Calculated properties

Within HSE06, hydrogen interstitial defect in a-In-Hf-O, In/Hf = 5/1 (155-atom sample no. 2) (remark: a learned potential made the glass; the activation energy is too high, to judge by measurements on In-Ga-Zn oxides) is found to have a long-range migration barrier from the lowest-energy site, charge state +1 of 1.25 eV.

Within HSE06 (relaxed in HSE06), hydrogen interstitial defect in a-In-Sn-O, In/Sn = 5/1 (155-atom sample no. 1) (remark: a learned potential made the glass; the activation energy is too high, to judge by measurements on In-Ga-Zn oxides) is found to have a long-range migration barrier from the lowest-energy site, charge state +1 of 1.40 eV.

H_i in a-In-Al-Zn-O (In:Al:Zn = 3:1:2) (154-atom sample no. 5) was studied in DD-PBE0 (remark: a learned potential made the glass; the activation energy is too high, to judge by measurements on In-Ga-Zn oxides), where its long-range migration barrier from the lowest-energy site, charge state +1 equals 1.29 eV.